low-density amorphous structure of InGaZnO$_{4}$ at 5.24 grams per cubic centimetre, O atom (neighbours Ga at 1.82 Å (which has 4 O), In at 2.15 Å (6 O), In at 2.18 Å (5 O)), undefected host, quenched structure no. 4
functional: HSE06 ΔSCF on r2SCAN geometries
remark: not checked against measurements; a learned potential made the glass
E$_{B}$(O 1s) − ⟨E$_{B}$(O 1s, defect-free film)⟩: -0.52 eV

gas-phase electron-impact dissociative ionization e + SeO$_{2}$Br$_{2}$ → SeOBr$_{2}$⁺ + O + 2e
functional: CCSD(T)//ωB97X-D3(BJ)
remark: not checked against measurements
0 K thermochemical threshold energy: 12.79 eV

Li3Al2 (R-3m), r2SCAN structure
functional: HSE06
ρ₀λ product along a (constant mean free path approximation): 16.4 ×10⁻¹⁶ Ω m²
c-axis ρ₀λ figure of merit in the constant-mean-free-path approximation: 18.8 ×10⁻¹⁶ Ω m²
ρ·λ (constant-MFP model, with ρ taken as 3/Tr σ): 17.1 ×10⁻¹⁶ Ω m²

amorphous 3:1:1 indium-gallium-zinc oxide, O atom (bonded to 2 In and 1 Zn; 3.11 Å from the defect) at interstitial H (charge -1; as a hydroxyl; nearest metals Ga at 2.4 Å, Zn at 2.7 Å, Ga at 2.8 Å, Zn at 2.8 Å and Zn at 3.0 Å)
functional: LAK on r2SCAN geometries
remark: such values missed their lab check; a learned potential made the glass; it may ionize in a larger cell; metals trap two of the electrons, and in HSE06 such forms are almost never as stable as charge +1; includes a lasting rearrangement of the glass
electric quadrupole coupling constant C_Q of the O-17 nucleus: 4.44 MHz

reaction cyclo[C(CH2CH3)(SiCl3)CHCHCHCH]* → (EtCp)* + SiCl3* on Ni/Si-terminated NiSi(010) (axes b < a < c)
functional: RPBE//rev-vdW-DF2
remark: the barrier may be too low, as DFT didn't follow the whole path
forward activation barrier from the adsorbed reactant: 1.98 eV
E$_{TS}$ relative to the gas-phase reactant: 1.55 eV

the reaction SiHOH* → SiOH* + H* on Ru(10-11)
functional: optB88-vdW//rev-vdW-DF2
remark: not checked against measurements
surface reaction energy ΔE, each adsorbate in its own cell: -0.82 eV

Ta in place of Zr at the 180° domain wall on (010) in polar orthorhombic (Pca21) ZrO2, with the tetragonal pattern reversed and the polar layers in register, which is locally Pbca, charge +1, defect at (0, 0, 0) of the non-polar parent's cell, one defect per 54 Å² of wall, wall moving with oxygen crossing the cation plane
functional: HSE06 on r2SCAN+rVV10 geometries
remark: not checked against measurements
intrinsic domain-wall motion barrier (no defect) for the same wall area: 0.768 eV

copper dialuminide (CuAl$_{2}$) (I4/mcm), W at the Al position (W$_{Al}$), rich conditions defined by equilibrium with the elemental solids or by vacancy formation energies falling to zero, other intermetallic or compound phases disregarded
functional: optB86b-vdW on r2SCAN geometries
remark: not checked against measurements
heat of solution of bulk tungsten at the Cu-rich limit: 1.14 eV
heat of solution of bulk tungsten at the Al-rich limit: 1.38 eV

4H-silicon carbide, B at the Si position (B$_{Si}$), ground-state structure at each charge state q
functional: HSE06
remark: not checked against measurements
thermodynamic transition level ε(0/-1) relative to the valence band maximum at a hydrostatic volumetric strain of -1.5%: 0.284 eV
thermodynamic transition level ε(0/-1) relative to the valence band maximum at a hydrostatic volumetric strain of +1.5%: 0.371 eV
Fermi level above E$_{V}$ at which the stable charge state changes between 0 and -1, with +2% biaxial strain in the (001) plane: 0.400 eV
CTL (0/-1) from the valence band edge at -1% strain, [100] uniaxial loading, most favourable orientation: 0.250 eV
CTL (0/-1) from the valence band edge at +1% strain, [100] uniaxial loading, most favourable orientation: 0.333 eV

amorphous Ga-Zn oxide (Ga:Zn = 5:1), Ga atom (neighbours O at 1.85, 1.85, 1.86 and 1.87 Å; nearest metal Ga at 2.75 Å; 4.58 Å from the defect) at an O vacancy (charge +1; the missing O was bonded to 3 Ga; nearest metals Ga at 1.7 Å, Ga at 1.7 Å, Ga at 1.9 Å, Ga at 3.2 Å and Zn at 3.3 Å)
functional: LAK on r2SCAN geometries
remark: not checked against measurements; a learned potential made the glass; the isotropic part lacks core polarization; this form is never the stable one in HSE06
isotropic hyperfine parameter for ⁶⁹Ga: 77.9 MHz
principal hyperfine parameter A$_{ii}$(⁶⁹Ga), smallest by absolute value: 75.3 MHz
principal value of A(⁶⁹Ga) with the second-largest magnitude: 75.4 MHz
principal ⁶⁹Ga hyperfine coupling constant of largest magnitude: 82.9 MHz

β-Ga2O3 (C2/m), W on Ga's site, on the Ga site with 6 O neighbours at a mean 2.00 Å, net spin 0 μB at charge +3 and 1 μB at charge +2
functional: DD-r2SCAN
remark: the host also self-traps holes; such values missed their lab check
vertical PL energy, valence band hole captured by the defect at q = +2: 1.30 eV
optical ionization energy (vertical) for hole detrapping from charge +3: 3.70 eV

t-HfO$_{2}$ (001) slab in vacuum (P42/nmc, 6 cation layers), top and bottom surfaces each with 1 additional O bonded as peroxide per 25 Å² in-plane cell, indices in the 3.6 × 3.6 × 5.2 Å basis
functional: r2SCAN+rVV10
remark: the same calculation in HSE06 missed its lab check; it may have no barrier to the lower form; only metastable; the k-mesh can miss a band edge
depth of the bulk valence band maximum below the higher of the two surface vacuum levels: 8.30 eV
bulk-referenced IP of the surface with the lower vacuum energy: 8.19 eV

gaseous CrI2, name: chromium diiodide
functional: ωB97M-V//ωB97X-D3(BJ)
remark: not checked against measurements
adiabatic ionization energy (AIE) including structural rearrangement of the cation: 8.94 eV
EA (adiabatic): 3.04 eV

silicon nitride wet-etch step in which aqueous H$_{3}$O⁺ breaks the Si-N bond of the model cluster Si(NH$_{2}$)$_{2}$F-NHSiH$_{3}$ by acid hydrolysis, 1 further explicit water, etchant at 1 mol/L, associative path
functional: ωB97M-V/SMD//B3LYP-D4
remark: this method missed its lab check; with so few waters the separated reactants lie too high, so the etchant seems too reactive
electronic energy change on forming the reactant complex from the isolated reactants: -85.0 kJ mol⁻¹
electronic energy change from the separated reactants to the first transition state (forming the Si-O bond): -70.0 kJ mol⁻¹
electronic energy of the first intermediate (adduct) relative to the separated reactants: -105.6 kJ mol⁻¹
relative electronic energy of TS2 (2 H transfers, separated reactants as zero): -80.7 kJ mol⁻¹
electronic energy of the second intermediate (adduct) relative to the isolated reactants: -168.6 kJ mol⁻¹
electronic energy of the third transition state relative to the separated reactants (Si-O forms and H transfer): -96.9 kJ/mol

boron nitride (BN) (F$\bar{4}$3m), slip by 1/6[11-2] on (111), glide set, n = 10×10²⁰ cm⁻³
functional: PBEsol on r2SCAN geometries
remark: not checked against measurements
unstable stacking-fault energy, relaxed only along the normal: 3491 mJ/m²
γ-surface energy at the full slip vector, atoms relaxed only perpendicular to the slip plane: 238 mJ/m²

copper (Cu), Pt on a lattice site (Pt$_{Cu}$)
functional: r2SCAN
remark: the same calculation in PBEsol missed its lab check
defect relaxation volume: 4.9 Å3
biaxial strain coefficient of the formation energy, (111) plane, tensile strain positive: -64 meV/%
∂E$_{form}$/∂ε for [100] uniaxial loading with free lateral relaxation, tensile strain positive: -8 meV/%

Si(111) surface with each topmost Si atom bonded to one H atom, etch step (*Si)GeH2(OH) → *SiH + GeH(OH)(g) (GeH(OH) leaving), simulation cell of 1.15 nm²
functional: transition-state theory on r2SCAN+rVV10
remark: this method missed its lab check on barriers
base-10 logarithm of the rate constant k (s⁻¹) for crossing the activation barrier at 25 °C: -11.2
base-10 logarithm of the rate constant k (s⁻¹) for crossing the activation barrier at 250 °C: -0.8
base-10 logarithm of the rate constant k (s⁻¹) for crossing the activation barrier at 600 °C: 4.7

dissociation of adsorbed CH$_{3}$CH(CH$_{3}$)OH into adsorbed CH$_{3}$CH(CH$_{3}$)O and H on F-precovered Ir(111) (11.6 F atoms per nm²), in-plane cell area 1.03 nm²
functional: optB88-vdW//rev-vdW-DF2
remark: the same calculation in rev-vdW-DF2 missed its lab check on clean surfaces' barriers
forward activation barrier from the adsorbed reactant: 1.48 eV
transition-state energy relative to that on the clean surface, both referenced to the gas phase: -0.77 eV

dissociation of aqueous [Pd(H$_{2}$O)$_{4}$]²⁺ into [Pd(OH)(H$_{2}$O)$_{3}$]⁺ and H⁺
functional: LC-ωPBE-D3(BJ)/SMD//B3LYP-D4 with no outer waters and a literature proton hydration energy
remark: the same calculation in ωB97M-V/SMD missed its lab check; the method's mean absolute error on like measurements is 4.1 log units
negative base-10 logarithm of the acid dissociation constant at 25 °C: 0.4

reaction Ru(acac)* → Ru* + acac* on Ru/Si-terminated CsCl-type RuSi(110), acac: acetylacetonate
functional: rev-vdW-DF2
remark: this method puts whole depositions too far uphill
surface reaction energy ΔE, each adsorbate in its own cell: 0.72 eV

electron-attachment-induced fragmentation of vapor-phase SiCl$_{3}$(NiPr$_{2}$) into SiCl$_{2}$(NiPr$_{2}$)⁻ and neutral Cl
functional: PBE0-D3(BJ)//ωB97X-D3(BJ)
remark: not checked against measurements
0 K thermochemical threshold energy: 2.47 eV

an isolated pair of neutral Be and Cd atoms, lowest electronic state found
functional: scalar-relativistic r2SCAN
E(next) − E(lowest) for the electron configurations found at R = 1.3 Å: 0.66 eV
E(next) − E(lowest) for the electron configurations found at R = 1.4 Å: 0.58 eV
E(next) − E(lowest) for the electron configurations found at R = 1.5 Å: 0.47 eV
E(next) − E(lowest) for the electron configurations found at R = 1.6 Å: 0.34 eV
E(next) − E(lowest) for the electron configurations found at R = 1.8 Å: 0.03 eV
E(next) − E(lowest) for the electron configurations found at R = 2 Å: 0.31 eV

(001)-oriented SrMoO$_{3}$/P4mm-PbZr$_{0.5}$Ti$_{0.5}$O$_{3}$/SrMoO$_{3}$ heterostructure with MoO$_{2}$-terminated electrodes under short-circuit boundary conditions, 17 cation planes thick, ending in PbO, ordered alloy, cubic perovskite SrMoO3 strained to fit the film, abrupt single-domain model
functional: PBEsol on r2SCAN+rVV10 geometries
remark: the same calculation in r2SCAN+rVV10 missed its lab check; sensitive to spin; carriers spilled into the film in r2SCAN+rVV10, so barriers and fields reflect a pinned band edge, not the interface; includes any change in the interface's bonding
change in electron Schottky barrier height on polarization reversal (P away from minus toward the electrode): 1.03 eV

a-SiC:H (42 at.% H, Si$_{40}$C$_{44}$H$_{60}$), reaction Si-C + H2 → Si-H + H-C of one molecule with one Si-C bond, minimum over the sampled bonds of this type
functional: r2SCAN+rVV10
remark: barely checked against measurements; the glass is a bond-switching model; probably about 0.2 eV too low, to judge by coupled cluster on molecules
energy of the transition state with respect to the separated reactants (free molecule and glass): 1.90 eV